Simulation summary

tetragonal La2TiIr4Ga3 in P-4m2 | r2SCAN | interband imaginary permittivity ε″ at 3 eV 17 | interband imaginary permittivity ε″ at 5 eV 9.1
tetragonal La2AgIn7 in P4mm | r2SCAN | interband imaginary permittivity ε″ at 3 eV 16 | interband imaginary permittivity ε″ at 5 eV 4.5
orthorhombic EuSi (europium monosilicide) in Cmcm | r2SCAN | interband imaginary permittivity ε″ at 3 eV 11 | interband imaginary permittivity ε″ at 5 eV 8.4
hexagonal YAuZn in P63/mmc | r2SCAN | interband imaginary permittivity ε″ at 0.5 eV 44 | interband imaginary permittivity ε″ at 0.75 eV 50 | interband imaginary permittivity ε″ at 1 eV 38 | interband imaginary permittivity ε″ at 1.25 eV 20 | interband imaginary permittivity ε″ at 1.5 eV 14 | interband imaginary permittivity ε″ at 2 eV 11
tetragonal TaNi9Ga2 in P4/mmm | r2SCAN | interband imaginary permittivity ε″ at 0.5 eV 33 | interband imaginary permittivity ε″ at 0.75 eV 46 | interband imaginary permittivity ε″ at 1 eV 56 | interband imaginary permittivity ε″ at 1.25 eV 65 | interband imaginary permittivity ε″ at 1.5 eV 63 | interband imaginary permittivity ε″ at 2 eV 25
hexagonal LaCo4Ga in P-6m2 | r2SCAN | interband imaginary permittivity ε″ at 3 eV 12 | interband imaginary permittivity ε″ at 5 eV 7.5
tetragonal Y5Pd2As in I4/mcm | r2SCAN | interband imaginary permittivity ε″ at 0.5 eV 58 | interband imaginary permittivity ε″ at 0.75 eV 45 | interband imaginary permittivity ε″ at 1 eV 38 | interband imaginary permittivity ε″ at 1.25 eV 31 | interband imaginary permittivity ε″ at 1.5 eV 23 | interband imaginary permittivity ε″ at 2 eV 13
rhombohedral LaRh4O8 in R-3m | r2SCAN | interband imaginary permittivity ε″ at 3 eV 5.1 | interband imaginary permittivity ε″ at 5 eV 4.9
Ni3Zn2Si in Cmmm | r2SCAN | interband imaginary permittivity ε″ at 0.5 eV 66 | interband imaginary permittivity ε″ at 0.75 eV 22 | interband imaginary permittivity ε″ at 1 eV 11 | interband imaginary permittivity ε″ at 1.25 eV 9.0 | interband imaginary permittivity ε″ at 1.5 eV 9.3 | interband imaginary permittivity ε″ at 2 eV 9.5
TiAu6In2 in C2/m | r2SCAN | interband imaginary permittivity ε″ at 0.5 eV 74 | interband imaginary permittivity ε″ at 0.75 eV 55 | interband imaginary permittivity ε″ at 1 eV 41 | interband imaginary permittivity ε″ at 1.25 eV 33 | interband imaginary permittivity ε″ at 1.5 eV 34 | interband imaginary permittivity ε″ at 2 eV 29
tetragonal YMgPt2 in P4/mmm | r2SCAN | interband imaginary permittivity ε″ at 3 eV 6.1 | interband imaginary permittivity ε″ at 5 eV 7.4
CaLaPtCu in F-43m | r2SCAN | interband imaginary permittivity ε″ at 0.5 eV 80 | interband imaginary permittivity ε″ at 0.75 eV 34 | interband imaginary permittivity ε″ at 1 eV 15 | interband imaginary permittivity ε″ at 1.25 eV 8.0 | interband imaginary permittivity ε″ at 1.5 eV 6.0 | interband imaginary permittivity ε″ at 2 eV 14
orthorhombic ordered MgIn0.5Ga2.5 in Pbam | r2SCAN | interband imaginary permittivity ε″ at 3 eV 7.4 | interband imaginary permittivity ε″ at 5 eV 1.7
MnFeGe in P-62m | r2SCAN | interband imaginary permittivity ε″ at 0.5 eV 24 | interband imaginary permittivity ε″ at 0.75 eV 26 | interband imaginary permittivity ε″ at 1 eV 28 | interband imaginary permittivity ε″ at 1.25 eV 34 | interband imaginary permittivity ε″ at 1.5 eV 37 | interband imaginary permittivity ε″ at 2 eV 25
tetragonal ScMgCu4Sn2 in P4/mmm | r2SCAN | interband imaginary permittivity ε″ at 3 eV 14 | interband imaginary permittivity ε″ at 5 eV 7.1
orthorhombic Nb4Cr3Ru in Pmmm | r2SCAN | interband imaginary permittivity ε″ at 0.5 eV 51 | interband imaginary permittivity ε″ at 0.75 eV 32 | interband imaginary permittivity ε″ at 1 eV 27 | interband imaginary permittivity ε″ at 1.25 eV 31 | interband imaginary permittivity ε″ at 1.5 eV 31 | interband imaginary permittivity ε″ at 2 eV 33
cubic ScNi4Ag in F-43m | r2SCAN | interband imaginary permittivity ε″ at 0.5 eV 93 | interband imaginary permittivity ε″ at 0.75 eV 66 | interband imaginary permittivity ε″ at 1 eV 51 | interband imaginary permittivity ε″ at 1.25 eV 42 | interband imaginary permittivity ε″ at 1.5 eV 36 | interband imaginary permittivity ε″ at 2 eV 19
tetragonal Sc4Rh5Ga in P4/mmm | r2SCAN | interband imaginary permittivity ε″ at 3 eV 8.1 | interband imaginary permittivity ε″ at 5 eV 13
cubic RhIrSi in F-43m | r2SCAN | interband imaginary permittivity ε″ at 0.5 eV 47 | interband imaginary permittivity ε″ at 0.75 eV 29 | interband imaginary permittivity ε″ at 1 eV 17 | interband imaginary permittivity ε″ at 1.25 eV 11 | interband imaginary permittivity ε″ at 1.5 eV 8.0 | interband imaginary permittivity ε″ at 2 eV 11
orthorhombic Pd3Sn2Sb in Cmcm | r2SCAN | interband imaginary permittivity ε″ at 0.5 eV 105 | interband imaginary permittivity ε″ at 0.75 eV 48 | interband imaginary permittivity ε″ at 1 eV 31 | interband imaginary permittivity ε″ at 1.25 eV 21 | interband imaginary permittivity ε″ at 1.5 eV 19 | interband imaginary permittivity ε″ at 2 eV 14
orthorhombic CrAlB in Cmcm | r2SCAN | interband imaginary permittivity ε″ at 3 eV 19 | interband imaginary permittivity ε″ at 5 eV 14
Sc2Ga3Al3 in Pmmm | r2SCAN | interband imaginary permittivity ε″ at 0.5 eV 19 | interband imaginary permittivity ε″ at 0.75 eV 12 | interband imaginary permittivity ε″ at 1 eV 15 | interband imaginary permittivity ε″ at 1.25 eV 16 | interband imaginary permittivity ε″ at 1.5 eV 23 | interband imaginary permittivity ε″ at 2 eV 40
trigonal Ti3Ir2Zn in P-3m1 | r2SCAN | interband imaginary permittivity ε″ at 0.5 eV 79 | interband imaginary permittivity ε″ at 0.75 eV 45 | interband imaginary permittivity ε″ at 1 eV 36 | interband imaginary permittivity ε″ at 1.25 eV 28 | interband imaginary permittivity ε″ at 1.5 eV 27 | interband imaginary permittivity ε″ at 2 eV 19
LaIrGeSi in Cmcm | r2SCAN | interband imaginary permittivity ε″ at 3 eV 11 | interband imaginary permittivity ε″ at 5 eV 9.3
monoclinic Na2SrSn4 in C2/c | r2SCAN | interband imaginary permittivity ε″ at 0.5 eV 7.0 | interband imaginary permittivity ε″ at 0.75 eV 10 | interband imaginary permittivity ε″ at 1 eV 10 | interband imaginary permittivity ε″ at 1.25 eV 21 | interband imaginary permittivity ε″ at 1.5 eV 19 | interband imaginary permittivity ε″ at 2 eV 19
monoclinic Zr3C2O in C2/m | r2SCAN | interband imaginary permittivity ε″ at 0.5 eV 35 | interband imaginary permittivity ε″ at 0.75 eV 35 | interband imaginary permittivity ε″ at 1 eV 25 | interband imaginary permittivity ε″ at 1.25 eV 22 | interband imaginary permittivity ε″ at 1.5 eV 13 | interband imaginary permittivity ε″ at 2 eV 5.6
hexagonal Pd2SnSb in P-6m2 | r2SCAN | interband imaginary permittivity ε″ at 0.5 eV 58 | interband imaginary permittivity ε″ at 0.75 eV 43 | interband imaginary permittivity ε″ at 1 eV 28 | interband imaginary permittivity ε″ at 1.25 eV 25 | interband imaginary permittivity ε″ at 1.5 eV 22 | interband imaginary permittivity ε″ at 2 eV 16
orthorhombic CaZn3 in Cmcm | r2SCAN | interband imaginary permittivity ε″ at 0.5 eV 60 | interband imaginary permittivity ε″ at 0.75 eV 58 | interband imaginary permittivity ε″ at 1 eV 31 | interband imaginary permittivity ε″ at 1.25 eV 18 | interband imaginary permittivity ε″ at 1.5 eV 19 | interband imaginary permittivity ε″ at 2 eV 20
CaCuSi2 in Cmcm | r2SCAN | interband imaginary permittivity ε″ at 3 eV 15 | interband imaginary permittivity ε″ at 5 eV 8.7
tetragonal ordered SrAu2Sn1.5Ge0.5 in P-4m2 | r2SCAN | interband imaginary permittivity ε″ at 0.5 eV 80 | interband imaginary permittivity ε″ at 0.75 eV 46 | interband imaginary permittivity ε″ at 1 eV 28 | interband imaginary permittivity ε″ at 1.25 eV 22 | interband imaginary permittivity ε″ at 1.5 eV 17 | interband imaginary permittivity ε″ at 2 eV 14
Y2ScZrN4 in P2/m | r2SCAN | interband imaginary permittivity ε″ at 0.5 eV 0.17 | interband imaginary permittivity ε″ at 0.75 eV 2.3 | interband imaginary permittivity ε″ at 1 eV 1.0 | interband imaginary permittivity ε″ at 1.25 eV 0.36 | interband imaginary permittivity ε″ at 1.5 eV 0.20 | interband imaginary permittivity ε″ at 2 eV 0.11
orthorhombic La2Ag3Al5 in Ibam | r2SCAN | interband imaginary permittivity ε″ at 0.5 eV 69 | interband imaginary permittivity ε″ at 0.75 eV 39 | interband imaginary permittivity ε″ at 1 eV 24 | interband imaginary permittivity ε″ at 1.25 eV 17 | interband imaginary permittivity ε″ at 1.5 eV 16 | interband imaginary permittivity ε″ at 2 eV 18